We ran RPBE on r2SCAN+rVV10 geometries on isolated Mo atom on substrate-free 1T-ZrS2 single layer with a cross-layer S vacancy pair on nearest-neighbour top and bottom sites (remark: the same calculation in r2SCAN+rVV10 missed its lab check; includes a lasting relaxation of the sheet; the empty opening is metastable) and found that its E_b at the lowest-energy site, relative to the free atom (positive = bound) is 3.68 eV and its ΔE at the most stable site, relative to an adatom on the defect-free sheet is -0.05 eV. When the In_Cu–Pt_Cu defect pair in cubic copper (Cu) in Fm-3m, no. 225 (108-site supercell, 4.41 Å apart, on lattice sites 4.37 Å apart, sharing 2 host neighbours) is calculated with r²SCAN (remark: this method missed its lab check on indium's pairs in Cu and Ag), the pair binding energy (positive when binding is favorable) is 0.012 eV. When one Fe atom on an unsupported 1H-MoS2 monolayer in which a single Mo is replaced with Re is calculated with RPBE on r2SCAN+rVV10 geometries (remark: the same calculation in r2SCAN+rVV10 missed its lab check), the E_b at the lowest-energy site, relative to the free atom (positive = bound) is 2.14 eV, the transition-state energy relative to the isolated atom, for passage through the sheet is 0.05 eV, the ΔE at the most stable site, relative to an adatom on the defect-free sheet is -0.57 eV and the energy at the through-sheet saddle point with respect to an adatom on the defect-free sheet is 1.62 eV. We ran RPBE on r2SCAN+rVV10 geometries on single Ru atom on suspended single-layer 1T-HfS2 with one V_S in the top face (remark: the same calculation in r2SCAN+rVV10 missed its lab check; may not be converged) and found that its E_b at the lowest-energy site, relative to the free atom (positive = bound) is 4.75 eV, its transition-state energy relative to the isolated atom, for passage through the sheet is -2.67 eV, its ΔE at the most stable site, relative to an adatom on the defect-free sheet is -0.78 eV and its energy at the through-sheet saddle point with respect to an adatom on the defect-free sheet is 1.30 eV. When one Li atom on free-standing monolayer h-BN with a single B vacancy whose 3 rim atoms are replaced by O is calculated with rev-vdW-DF2 on r2SCAN+rVV10 geometries (remark: the same calculation in r2SCAN+rVV10 missed its lab check), the E_b at the lowest-energy site, relative to the free atom (positive = bound) is 1.14 eV, the transition-state energy relative to the isolated atom, for passage through the sheet is -0.29 eV, the ΔE at the most stable site, relative to an adatom on the defect-free sheet is -0.97 eV and the energy at the through-sheet saddle point with respect to an adatom on the defect-free sheet is -0.12 eV. We ran RPBE on r2SCAN+rVV10 geometries on single Co atom on freestanding monolayer 1H-MoSe2 with one Mo and its six coordinating Se atoms removed (remark: the same calculation in r2SCAN+rVV10 missed its lab check; includes a lasting relaxation of the sheet; the empty opening is metastable) and found that its E_b at the lowest-energy site, relative to the free atom (positive = bound) is 4.89 eV and its ΔE at the most stable site, relative to an adatom on the defect-free sheet is -3.31 eV. We ran r2SCAN+rVV10 on one W atom on free-standing monolayer 1H-MoS2 with one S vacancy in the upper face, at 6% biaxial tension (remark: this method missed its lab check) and found that its E_b at the lowest-energy site, relative to the free atom (positive = bound) is 6.16 eV, its transition-state energy relative to the isolated atom, for passage through the sheet is -4.97 eV, its most favorable site energy measured from bulk tungsten is 2.20 eV, its energy change on moving one W atom from the bulk to the transition state for crossing the sheet is 3.39 eV, its ΔE at the most stable site, relative to an adatom on the defect-free sheet is -0.43 eV and its energy at the through-sheet saddle point with respect to an adatom on the defect-free sheet is 0.76 eV. When one Ni atom on free-standing pristine monolayer 1H-MoS2, at 2% biaxial tension is calculated with rev-vdW-DF2 on r2SCAN+rVV10 geometries (remark: the same calculation in r2SCAN+rVV10 missed its lab check), the E_b at the lowest-energy site, relative to the free atom (positive = bound) is 3.50 eV and the transition-state energy relative to the isolated atom, for passage through the sheet is -0.75 eV. When one Hf atom on suspended single-layer h-BN with a double vacancy is calculated with HSE06+rVV10 on r2SCAN+rVV10 geometries (remark: the same calculation in r2SCAN+rVV10 missed its lab check), the E_b at the lowest-energy site, relative to the free atom (positive = bound) is 9.77 eV, the transition-state energy relative to the isolated atom, for passage through the sheet is -8.64 eV, the ΔE at the most stable site, relative to an adatom on the defect-free sheet is -8.99 eV and the energy at the through-sheet saddle point with respect to an adatom on the defect-free sheet is -7.86 eV. We ran RPBE-D3(0) on r2SCAN+rVV10 geometries on one Si atom on substrate-free graphene with a hexagonal six-vacancy cluster and N_C substitutions at its 6 rim sites (remark: barely checked against measurements) and found that its E_b (most stable site, vs. free atom, positive when bound) is 4.73 eV. We ran RPBE on r2SCAN+rVV10 geometries on single Zn atom on freestanding monolayer 1H-MoS2 with a V_Mo defect (remark: the same calculation in r2SCAN+rVV10 missed its lab check) and found that its E_b at the lowest-energy site, relative to the free atom (positive = bound) is 2.27 eV and its ΔE at the most stable site, relative to an adatom on the defect-free sheet is -2.42 eV. We ran rev-vdW-DF2 on r2SCAN+rVV10 geometries on single Ru atom on freestanding monolayer 1H-MoS2 with a V_Mo defect (remark: the same calculation in r2SCAN+rVV10 missed its lab check) and found that its E_b at the lowest-energy site, relative to the free atom (positive = bound) is 11.38 eV, its transition-state energy relative to the isolated atom, for passage through the sheet is -6.14 eV, its ΔE at the most stable site, relative to an adatom on the defect-free sheet is -8.19 eV and its energy at the through-sheet saddle point with respect to an adatom on the defect-free sheet is -2.94 eV. When isolated Pt atom on substrate-free 1H-NbS2 single layer with a through-thickness S divacancy, one S atom missing from each face at the same lateral site is calculated with rev-vdW-DF2 (remark: the same calculation in r2SCAN+rVV10 missed its lab check), the E_b at the lowest-energy site, relative to the free atom (positive = bound) is 6.89 eV, the transition-state energy relative to the isolated atom, for passage through the sheet is -5.70 eV, the most favorable site energy measured from bulk platinum is -0.99 eV, the energy change on moving one Pt atom from the bulk to the transition state for crossing the sheet is 0.20 eV, the ΔE at the most stable site, relative to an adatom on the defect-free sheet is -2.62 eV and the energy at the through-sheet saddle point with respect to an adatom on the defect-free sheet is -1.44 eV. We ran rev-vdW-DF2 on r2SCAN+rVV10 geometries on single Pd atom on suspended single-layer 1T-PtSe2 with one V_Se in the top face (remark: the same calculation in r2SCAN+rVV10 missed its lab check) and found that its E_b at the lowest-energy site, relative to the free atom (positive = bound) is 4.32 eV, its transition-state energy relative to the isolated atom, for passage through the sheet is -1.33 eV, its ΔE at the most stable site, relative to an adatom on the defect-free sheet is -1.89 eV and its energy at the through-sheet saddle point with respect to an adatom on the defect-free sheet is 1.11 eV. We ran rev-vdW-DF2 on r2SCAN+rVV10 geometries on single Ir atom on freestanding pristine monolayer 1T-SnS2 (remark: the same calculation in r2SCAN+rVV10 missed its lab check) and found that its E_b at the lowest-energy site, relative to the free atom (positive = bound) is 6.13 eV and its transition-state energy relative to the isolated atom, for passage through the sheet is -4.33 eV. When the Mo-O pair (Mo on Al's site and interstitial O) in Al in Fm-3m (108-site supercell, 3.44 Å apart, sharing 2 host neighbours, O beside 4 Al) is calculated with RPBE on rescaled r2SCAN geometries (remark: not checked against measurements; takes r2SCAN's k-mesh correction, which is too large for this functional; may not be converged with the k-mesh), the pair binding energy (positive when binding is favorable) is 0.028 eV. We ran rev-vdW-DF2 on r2SCAN+rVV10 geometries on single Mo adatom on a defect-free, free-standing h-BN monolayer (remark: the same calculation in r2SCAN+rVV10 missed its lab check) and found that its E_b at the lowest-energy site, relative to the free atom (positive = bound) is 0.26 eV and its transition-state energy relative to the isolated atom, for passage through the sheet is 4.38 eV. We ran RPBE on r2SCAN+rVV10 geometries on one Cs atom on free-standing monolayer 1H-MoS2 with two S vacancies, one in each face and as close as they can be (remark: the same calculation in r2SCAN+rVV10 missed its lab check) and found that its E_b at the lowest-energy site, relative to the free atom (positive = bound) is 2.36 eV, its transition-state energy relative to the isolated atom, for passage through the sheet is 7.04 eV, its ΔE at the most stable site, relative to an adatom on the defect-free sheet is -0.98 eV and its energy at the through-sheet saddle point with respect to an adatom on the defect-free sheet is 8.42 eV. We ran HSE06+rVV10 on r2SCAN+rVV10 geometries on one Ca atom on freestanding single-layer h-BN with an isolated B monovacancy (remark: the same calculation in r2SCAN+rVV10 missed its lab check) and found that its E_b at the lowest-energy site, relative to the free atom (positive = bound) is 7.05 eV, its transition-state energy relative to the isolated atom, for passage through the sheet is -3.56 eV, its ΔE at the most stable site, relative to an adatom on the defect-free sheet is -6.83 eV and its energy at the through-sheet saddle point with respect to an adatom on the defect-free sheet is -3.34 eV. When single Y atom on freestanding monolayer h-BN with a tetravacancy (one N and its three nearest neighbours missing) is calculated with HSE06+rVV10 on r2SCAN+rVV10 geometries (remark: the same calculation in r2SCAN+rVV10 missed its lab check), the E_b at the lowest-energy site, relative to the free atom (positive = bound) is 12.94 eV, the transition-state energy relative to the isolated atom, for passage through the sheet is -12.95 eV, the ΔE at the most stable site, relative to an adatom on the defect-free sheet is -12.42 eV and the energy at the through-sheet saddle point with respect to an adatom on the defect-free sheet is -12.42 eV. We ran rev-vdW-DF2 on r2SCAN+rVV10 geometries on isolated Zn atom on defective free-standing ML 1H-WSe2 (one V_Se, upper Se sublayer) (remark: the same calculation in r2SCAN+rVV10 missed its lab check) and found that its E_b at the lowest-energy site, relative to the free atom (positive = bound) is 0.30 eV, its transition-state energy relative to the isolated atom, for passage through the sheet is 3.79 eV, its ΔE at the most stable site, relative to an adatom on the defect-free sheet is -0.16 eV and its energy at the through-sheet saddle point with respect to an adatom on the defect-free sheet is 3.93 eV. We ran RPBE on r2SCAN+rVV10 geometries on one Ru atom on free-standing graphene with a six-atom hole (one ring) whose 6 rim atoms are replaced by O (remark: the same calculation in r2SCAN+rVV10 missed its lab check) and found that its E_b at the lowest-energy site, relative to the free atom (positive = bound) is 1.00 eV and its ΔE at the most stable site, relative to an adatom on the defect-free sheet is -0.08 eV. We ran HSE06+rVV10 on r2SCAN+rVV10 geometries on one Mo atom on free-standing pristine monolayer 1H-WSe2, at 4% biaxial tension (remark: the same calculation in r2SCAN+rVV10 missed its lab check) and found that its E_b at the lowest-energy site, relative to the free atom (positive = bound) is 3.76 eV. When isolated Hf atom on substrate-free 1H-MoSe2 single layer with a through-thickness Se divacancy, one Se atom missing from each face at the same lateral site is calculated with rev-vdW-DF2 on r2SCAN+rVV10 geometries (remark: the same calculation in r2SCAN+rVV10 missed its lab check), the E_b at the lowest-energy site, relative to the free atom (positive = bound) is 6.03 eV, the transition-state energy relative to the isolated atom, for passage through the sheet is -3.82 eV, the ΔE at the most stable site, relative to an adatom on the defect-free sheet is -3.93 eV and the energy at the through-sheet saddle point with respect to an adatom on the defect-free sheet is -1.71 eV.